DFT results

With DFT-PBEsol, we obtain for the (001) surface of TaPd2 in I4/mmm (4.2 Å film) a density of states within about 0.2 eV of the Fermi energy of 1.373 states/eV per atom.
With DFT-HSE06, we obtain for the (11-20) hexagonal Ge$_2$Ta surface in P6$_2$22 (6.6 Å film) a density of states within about 0.2 eV of the Fermi energy of 0.367 states/eV per atom.
Calculations on tetragonal Zn$_3$Zr$_2$ in P4/mbm with v2-sregTM yield a density of states within about 0.2 eV of the Fermi energy of 0.365 states/eV per atom.
With WC, we obtain for the (010) monoclinic GeInTe$_3$ surface in P2$_1$/m (4.2 Å film) a density of states within about 0.2 eV of the Fermi energy of 0.419 states/eV per atom.
With DFT-r2SCAN, we obtain for the (10-10) hexagonal In$_3$Ir$_2$Ti$_3$ surface in P-62m (19.0 Å film) a density of states within about 0.2 eV of the Fermi energy of 0.477 states/eV per atom.
With mBEEF, we obtain for the (10-11) rhombohedral N$_2$Nb$_3$ surface in R-3c (8.7 Å film) a density of states within about 0.2 eV of the Fermi energy of 0.418 states/eV per atom.
Calculations on rhombohedral AsGa$_2$In$_2$N$_3$ in R3m with DFT-PBEsol yield a density of states within about 0.2 eV of the Fermi energy of 0.094 states/eV per atom.
Calculations on the (110) tetragonal AuMoV$_2$ surface in P4/mmm (6.6 Å film) with vdW-DF3-opt1 yield a density of states within about 0.2 eV of the Fermi energy of 1.200 states/eV per atom.